Calculated properties

Within r²SCAN+rVV10, a free-standing α-Al2O3(01-12) slab (corundum, R-3c) with 8 cation layers (Miller indices refer to a 4.8 × 4.8 × 13.0 Å cell, 1 O per 24 Å² cell on each surface replaced by 2 Cl each) (remark: not checked against measurements) is found to have a mean cation–O bond length for 4-coordinate O at the surface of 1.90 Å and an average q_Bader of surface O bound to 4 cations of -1.69 e.